Simulation summary

With r2SCAN, we obtain for the 48 Ga atoms in a-In–Ga–Zn–O with cation ratio In:Ga:Zn = 1:4:1 (quenched, defect-free, sample ID 3) (remark: not checked against measurements; a learned potential made the glass) an initial-state ΔBE(Ga 1s), avg. of the 31 atoms bonded to 4 O vs. avg. of all Ga of 0.04 eV and an initial-state ΔBE(Ga 1s), avg. of the 16 atoms bonded to 5 O vs. avg. of all Ga of -0.04 eV.
With r2SCAN, we obtain for the 12 Ga atoms in amorphous Ga-Zn-O with Ga:Zn = 1:5 (quenched, defect-free, sample ID 3) (remark: not checked against measurements; a learned potential made the glass) an initial-state ΔBE(Ga 1s), avg. of the 11 atoms bonded to 4 O vs. avg. of all Ga of -0.01 eV.